8H-ZnS in P6_3mc, Hg substituting for Zn (site 2 of 4), 12.5% Hg substitution
functional: DFT-HSE06
theoretical largest E_g near the Fermi energy: 2.014 eV
theoretical energy gap between occupied and unoccupied states: 2.014 eV
measured: undoped ZnS (8H, P63mc): band gap 3.83 eV